First-principles data

Formula; Functional; Remark; Result
gas-phase ligand-exchange reaction BHCl2 + AlH3 → BH2Cl + AlH2Cl; PBE0-D3(BJ)//ωB97X-D3(BJ); not checked against measurements; heat of reaction ΔH at 298 K -70.2 kJ/mol
gas-phase reaction CF2C(OH)CHC(CF3)OH → CF2CCHC(CF3)O + H2O; r2SCAN-D4//PBE0-D3(BJ); not checked against measurements; ΔH_rxn at 298 K 126.0 kJ/mol
gas-phase ligand-exchange reaction RhHCl2 + BH3 → RhH2Cl + BH2Cl; r2SCAN-D4//ωB97X-D3(BJ); not checked against measurements; heat of reaction ΔH at 298 K -51.6 kJ/mol
the gas-phase protolysis MoOF4 + (CH3)3CNH2 → MoO((CH3)3CNH)F3 + HF; PBE0-D3(BJ)//ωB97X-D3(BJ); the same calculation in ωB97M-V missed its lab check on transition metals' reaction enthalpies; heat of reaction ΔH at 298 K 3.4 kJ/mol